Calculated properties

Crystal  Space group  Case  Method  Result
tetragonal HfTiAuCu  P4mm  (110) facet, 11.6 Å slab  MS0  work function 4.4 eV
orthorhombic Ba2AgO3  Immm  Na substituting for Ag, 1/5 substitution  GGA-PBEsol  density of states within about 0.4 eV of the Fermi level 0.108 states/eV per atom
BaRh2Sn  P63/mmc  (10-10) surface, 3.9 Å film  GGA-PBEsol  density of states within about 0.2 eV of the Fermi level 1.070 states/eV per atom
tetragonal Y2MnPt3Ga4  P-4m2  neutral Ga vacancy (site 1 of 3), 30 atoms/cell  PBEsol+DMFT  largest lasting moment of a d shell in the paramagnet 3.246 μB; largest instantaneous moment of a d shell 3.465 μB
NaCl-type CeO  -  -  GGA-PBEsol  density of states within about 0.4 eV of the Fermi level 2.436 states/eV per atom
monoclinic Ca2MnBr6  C2/m  two-dimensional (2D) nanosheet, 2L  SCAN  electron affinity 3.8 eV
γ-Mg2GeO4  -  Pt substituting for Ge, 1/8 substitution  PBEsol+SOC  net spin moment of the cell 2.017 μB; largest spin moment on one atom 1.016 μB; largest orbital moment on one atom, in size 0.193 μB
monoclinic Cs2PbZn2S4  C2/m  (010) facet, 6.1 Å slab  HSE06  ionization energy 3.5 eV
double perovskite Ba2CaTeO6  -  (110) facet, 11.8 Å slab  HSE06  surface energy 1.1 J/m²
tetragonal Ir4Co  I4/m  (110) facet, 4.2 Å slab  SevenNet-l3i5 (machine-learned potential)  surface energy 3.1 J/m²
tetragonal Ir5InGa4  P4/mmm  (110) facet, 4.2 Å slab  HSE06  density of states within about 0.2 eV of the Fermi level 0.473 states/eV per atom
cubic Pu4As3P  Pm-3m  -  PBEsol+SOC  density of states within about 0.4 eV of the Fermi level 2.522 states/eV per atom; largest spin moment on one atom 4.466 μB; largest orbital moment on one atom, in size 2.929 μB; energy of mixing from PuAs and PuP in the Fm-3m structure 13.12 meV/atom
VPt3S4Se4  -  In substituting for Pt (next to 3 S and 3 Se) in a sheet, 1/9 substitution  r²SCAN+rVV10  net spin moment of the cell 2 μB; largest spin moment on one atom 1.085 μB
tetragonal RbLaSiC4N8  I-4  -  DD-r²SCANH  calculated widest gap near the Fermi level 7.084 eV; calculated gap between filled and empty levels 7.084 eV
triclinic Sr2Pt2Sn  P-1  Ca substituting for Sr, 1/12 substitution  r²SCAN  lattice constant a 5.898 Å; lattice constant b 5.885 Å; lattice constant c 8.428 Å; mean distance from the doped site to its 15 nearest neighbours 3.483 Å; change in volume per atom -0.769 %
orthorhombic Mg2Pt3Al  Cmmm  -  GGA-PBEsol  density of states within about 0.4 eV of the Fermi level 0.236 states/eV per atom; shear modulus (Hill average) 78.17 GPa; Young's modulus (Hill average) 200.7 GPa; Poisson's ratio (Hill average) 0.283; longitudinal speed of sound in a polycrystal 4.599 km/s; transverse speed of sound in a polycrystal 2.528 km/s